SeTeZr in P6₃mc; rVV10; theoretical density 5.678 g/cm³; ⟨dNN⟩ 2.808 Å; lattice parameter along the a axis 3.851 Å; unit-cell parameter c 13.56 Å; mean distance between the zirconium site and the 6 closest atoms 2.850 Å
TiLuSc2O6 in R32; SCAN; maximum spin magnetic moment on a single atom 0.827 μ_B
BiPdPtSb in P3m1; LDA; N(E) within ~0.2 eV of EF 0.527 states/eV per atom; mean magnitude of the group velocity on the Fermi surface 7.262 10⁵ m/s
4H-CGe, P63mc starting geometry (form 1); SevenNet-0 (machine-learned potential); structural energy difference relative to the R3̄m form -162.6 meV atom⁻¹